Calculated properties

We ran DFT (r2SCAN) on Pd$_{9}$In$_{2}$Sn (space group P4/mmm) and found that its calculated E$_{gap}$ is 0.00 eV.
When PbNbSe$_{2}$ (space group P-6m2) is calculated with r²SCAN+rVV10, the calculated E$_{gap}$ is 0.00 eV.